DFT results

crystal  symmetry  case  theory  remark  result
wurtzite GaN  P63mc  Fe on Ga's site, net spin 5 μB at charge 0 and 4 μB at charge -1  DD-r2SCAN  this level is far from its measurements; such values missed their lab check  Franck–Condon relaxation energy in charge state 0 after a vertical transition from charge state -1 0.57 eV; Huang–Rhys factor for lattice relaxation after the charge-state change -1 → 0, evaluated in charge state 0 7.8; effective phonon energy ħΩ in charge state 0, along the 0/-1 configuration coordinate 68 meV; Franck–Condon relaxation energy in charge state -1 after a vertical transition from charge state 0 0.55 eV; Huang–Rhys factor for lattice relaxation after the charge-state change 0 → -1, evaluated in charge state -1 7.8; effective phonon energy ħΩ in charge state -1, along the 0/-1 configuration coordinate 64 meV
gas-phase dissociative ionization e⁻ + Hf(NMe2)2(OH) → Hf(NMe2)(OH)⁺ + NMe2 + 2 e⁻  -  -  B2GP-PLYP-D3(BJ)//ωB97X-D3(BJ)  not checked against measurements  thermochemical threshold at 0 K 9.80 eV
gallium monoarsenide (GaAs)  -  Be atom occupying a Ga lattice site, charge -1, no free-carrier scattering, 1e20 defects/cm³  HSE06 (partly with r2SCAN force constants) + T-matrix and Boltzmann transport  the same calculation in r2SCAN missed its lab check on dopants that give free carriers; the defect's scattering is probably a little low  avg. phonon-defect scattering rate (ΔIFC only, f = 0.5 THz) 0.0013 ns⁻¹; avg. phonon-defect scattering rate (ΔIFC only, f = 1 THz) 0.030 ns⁻¹; avg. phonon-defect scattering rate (ΔIFC only, f = 1.5 THz) 0.24 ns⁻¹; avg. phonon-defect scattering rate (ΔIFC only, f = 2 THz) 2.2 ns⁻¹; avg. phonon-defect scattering rate (ΔIFC only, f = 3 THz) 12 ns⁻¹; avg. phonon-defect scattering rate (ΔIFC only, f = 4 THz) 4.0 ns⁻¹
NbOI2-type NbOBr2 monolayer  -  at -2% biaxial strain, relaxed from a polar start  r2SCAN+rVV10  this method missed its lab check; it has no polar well  polar displacement of the metals along the metal-oxygen chain axis 0.001 Å
single Sn atom on freestanding pristine hexagonal bilayer SiO2  -  -  RPBE on r2SCAN+rVV10 geometries  not checked against measurements  through-plane migration barrier across the sheet from the landing site 2.39 eV
a-InGaZnO (In:Ga:Zn = 2:1:1)  -  O atom (neighbours Ga at 1.88 Å (which has 4 O), Zn at 1.96 Å (4 O), In at 2.09 Å (4 O)), defect-free, quenched sample 5  HSE06 ΔSCF on r2SCAN geometries  not checked against measurements; a learned potential made the glass  oxygen 1s core-level binding energy minus its mean value in the film without defects 0.33 eV
clean TiN(100) surface  -  reaction MoOCl4 → MoOCl3* + Cl* at a full inhibitor layer of butanal (bound by butanal → C4H7O* + ½ H2; 5.6 per nm²), less one molecule per cell,, 1.78 nm² cell  r2SCAN+rVV10  not checked against measurements; other bonds change too  reaction energy from the separated reactants to the adsorbed products -3.08 eV
amorphous Ga-Zn oxide (Ga:Zn = 1:2)  -  Zn atom (bonded to 4 O; 3.40 Å from the defect) at an O vacancy (charge 0; the missing O was bonded to 2 Ga and 1 Zn; nearest metals Ga at 1.6 Å, Ga at 1.6 Å, Zn at 2.9 Å, Zn at 3.4 Å and Zn at 3.4 Å)  r2SCAN meta-GGA  not checked against measurements; a learned potential made the glass; includes a lasting rearrangement of the glass; with the core hole its sign may differ  ΔEB(Zn 1s, initial state) with respect to the pristine-film Zn average 0.90 eV; Zn 1s binding energy shift in the initial-state approximation, relative to the same atom without the defect 0.20 eV
hydroxylated (-111) face of monoclinic-phase HfO2 bearing 2.3 terminal and 2.3 bridging OH groups per square nanometer  -  surface Hf atom (bonded to 6 O, and to N of the adsorbate; 1.5 Å below the adsorbate-free surface's top heavy atom) beside the adsorbed product of the step O-Hf(NEt2)3* + H2O → O-Hf(NEt2)2(OH)* + HNEt2 (earlier: Hf(NEt2)4 binds at O-H and loses NEt2 as HNEt2), coverage 0.76 per nm²  r2SCAN ΔSCF on r2SCAN+rVV10 geometries  its lab check passed, but had no case like this; the product may have lower forms; less sure for a transition metal in a compound  ΔEB(Hf 4f7/2) relative to the substrate line 0.10 eV; Hf 4f7/2 initial-state shift vs. the substrate line 0.10 eV; Hf 4f7/2 final-state shift vs. the substrate line 0.00 eV
gaseous HfCl3(OMe)  -  name: trichloro(methoxo)hafnium  ωB97M-V//ωB97X-D3(BJ)  -  change in cation energy upon geometry optimization from the neutral structure -0.64 eV
Si vacancy near the interface of SiO2 on the polar faces of 4H-SiC (model 4)  -  3.8 Å into the 4H-SiC from interface 2, the C face, (000-1), of 4H-SiC against SiO2, at a site bonded to 4 C  HSE06 hybrid DFT  one site in one model  total spin moment in charge state -3 1 μB; minimum C–C distance across the vacancy (q = -3) 3.34 angstrom; highest Hirshfeld atomic spin density, on C, q = -3 0.55 μB
gaseous CoF(NH2)  -  name: amidofluorocobalt  ωB97X-D3(BJ)  -  d(Co–F) 1.775 angstrom; d(Co–N) 1.801 angstrom; θ(F–Co–N) 171 °
gas-phase ion-pair formation e⁻ + GeF4(NMe3) → GeF3(NMe3)⁺ + F⁻ + e⁻  -  -  PBE0-D3(BJ)//ωB97X-D3(BJ)  not checked against measurements  thermochemical threshold at 0 K 8.21 eV
low-density a-InGaZnO4 (ρ = 5.24 g/cm³)  -  Ga atom (with a share of the trapped electrons; neighbours O at 1.90, 1.91 and 2.06 Å; nearest metal Zn at 2.42 Å; 3.3 Å from the defect) at interstitial H (charge -1; as a hydroxyl; nearest metals Ga at 2.5 Å, Ga at 2.7 Å, In at 2.7 Å, Ga at 3.3 Å and Zn at 3.3 Å)  LAK on r2SCAN geometries  such values missed their lab check; a learned potential made the glass; metals trap two of the electrons, and in HSE06 such forms are almost never as stable as charge +1; includes a lasting rearrangement of the glass  C_Q(⁷¹Ga) -35.7 MHz; quadrupolar asymmetry parameter ηQ 0.51
a-InGaZnO (In:Ga:Zn = 1:1:2)  -  O atom (neighbours Ga at 1.83 Å (which has 4 O), Zn at 1.92 Å (4 O), Zn at 1.95 Å (4 O)), defect-free, quenched sample 4, 1 eV broadening, energy scale calibrated to ZnO's measured peak  r2SCAN with half a core hole  not checked against measurements; a learned potential made the glass  O K-edge XANES peak height (absolute cross section, peak 1 of 2) 1.03 Mb; maximum cross-section σ_max of O K-edge absorption peak 2 of 2 1.01 Mb
corundum (aluminium oxide)  -  Y atom occupying an Al lattice site, charge +1, spin 1/2, about C1 symmetry, nucleus: Al with 6 O at 1.84 to 1.98 Å, 1.88 Å from the atom with the most spin  PBEsol on HSE06 geometries  the isotropic part lacks core polarization  isotropic ²⁷Al HFCC -12.4 MHz; axial hyperfine coupling constant b of ²⁷Al with A∥ = a + 2b 0.52 MHz